[DFT-PBEsol] NbRh7 (#225): DOS within ~0.4 eV of EF = 1.036 states/eV per atom